Simulation summary

PBEsol run on AgCoO2 in R-3m, (11-20) facet, 5.7 Å thick finished: valence band maximum below the vacuum level = 4.5 eV